Simulation summary

## Ti [P6₃/mmc], Siᵢ diffusion
optB86b-vdW on r2SCAN geometries results
remark: not checked against measurements; activation energies built on it missed their lab check
migration energy for three-dimensional diffusion: 0.18 eV